According to PET-OMAD-S (machine-learned potential), AgAuBi4 (space group P4/mmm, No. 123) has a shear modulus (Hill average) of 7.63 GPa, a Young's modulus (Hill average) of 22.00 GPa, a Poisson's ratio (Hill average) of 0.441, a longitudinal speed of sound in a polycrystal of 2.549 km/s, a transverse speed of sound in a polycrystal of 0.826 km/s and an elastic Debye temperature of 91.96 K.

At the HISS level, Mg3SeSnTe3 (space group Pmm2, No. 25) shows a calculated band gap of 1.38 eV.

At the PET-OMat-S (machine-learned potential) level, BCr2Zn (space group P6_3/mmc, No. 194) shows an energy of formation of 0.06 eV per atom.

At the HSE level, InSc2Zn (space group P4/mmm, No. 123) (+4.5% shear strain between [100] and [001]) shows a density of states within about 0.2 eV of the Fermi level of 0.501 states/eV per atom, a mean Fermi velocity of 4.196 10⁵ m/s, an energy relative to the unstrained cell of 10.29 meV/atom and a shear stress of 3.546 GPa.

At the HSE level, Ag2BaTe2 (space group I4/mmm, No. 139) shows a calculated band gap of 1.54 eV.

According to rVV10, F4K2Pt (space group P4/mmm, No. 123) has a calculated band gap of 1.53 eV.

According to r²SCAN, Mg3O4Zn (space group Cmmm, No. 65) (at 2 GPa) has a lattice constant a of 5.937 Å, a lattice constant b of 8.399 Å, a lattice constant c of 2.973 Å, a density of 4.531 g/cm³, a mean distance to the nearest neighbour of 2.088 Å and a shortest distance from O to its first shell of neighbours of 2.075 Å.

According to r²SCAN, AlAu6Ta (space group P4/mmm, No. 123) (on the lattice of TaPt6Al) has a density of states within about 0.2 eV of the Fermi level of 0.481 states/eV per atom.

According to MACE-MPA-0 (machine-learned potential), C2NNbZr2 (space group I4/mmm, No. 139) has a shear modulus (Hill average) of 169.8 GPa, a Young's modulus (Hill average) of 422.6 GPa, an elastic constant C11 of 488.1 GPa, an elastic constant C12 of 184.0 GPa, an elastic constant C13 of 137.9 GPa and an elastic constant C33 of 584.4 GPa.

According to GGA-PBEsol, SnGeSi6 (space group P-42m) (+2.4% biaxial strain in the (001) plane, other dimensions held) (remark: without LO-TO splitting) has a top optical phonon of 441 cm⁻¹.

According to HSE, HfPtSi (space group F-43m, No. 216) (-2% uniaxial strain along [001]) has a calculated smallest direct gap of 2.660 eV.

At the GGA-PBEsol level, GeSc2Te (space group R3m, No. 160) (remark: without LO-TO splitting) shows a top optical phonon of 257 cm⁻¹.

According to HSE, CuHfMoTi (space group F-43m, No. 216) has an energy of formation of -0.02 eV per atom.

At the r²SCAN level, BiF4Tl (space group R-3m, No. 166) shows an energy of formation of -2.35 eV per atom.

At the HSE level, Si4GeSn3 (space group P2) (+2.4% uniaxial strain along [001], other dimensions held) shows an energy relative to the unstrained cell of 5.106 meV/atom and a uniaxial stress, positive in tension of 2.650 GPa.

According to r²SCAN, AsCd4P2Rb (space group R-3m, No. 166) (+1% biaxial strain in the (0001) plane) has a strain normal to the (0001) plane of -0.728 %.

According to MACE-MPA-0 (machine-learned potential), Cd4S3Se3Zn2 (space group P3m1, No. 156) has a lowest optical phonon at the zone centre (negative if imaginary) of 22.71 cm⁻¹.

According to mBEEF, HfP2Sr (space group R-3m, No. 166) has an energy of formation of -1.30 eV per atom.

According to SevenNet-0 (machine-learned potential), KIrTe2 (space group P-3m1) has a lowest optical phonon at the zone centre (negative if imaginary) of 64.03 cm⁻¹.

At the PET-OMAD-S (machine-learned potential) level, AlCuHg2S4 (space group I-4, No. 82) shows a lowest optical phonon at the zone centre (negative if imaginary) of 36.26 cm⁻¹.

According to LDA, Ag2ScSi2 (space group I4/mmm, No. 139) has a density of states within about 0.2 eV of the Fermi level of 0.291 states/eV per atom.

At the vdW-DF2 level, Mg5Zr3 (space group I4/mmm, No. 139) shows a volume of 22.7 Å³ per atom.

At the HISS level, Au3Co2NiO6 (space group C2/m, No. 12) (remark: not the ground state) shows a density of states within about 0.4 eV of the Fermi level of 0.049 states/eV per atom, a spin polarisation near the Fermi level of 61.82 % and a largest spin moment on one atom of 1.735 μB.

At the GGA-PBEsol level, Ag2BaS2 (space group I4/mmm, No. 139) (remark: doubtful) shows a mean electronic relative permittivity of 8.704 and a long-wavelength refractive index (mean over directions) of 2.950.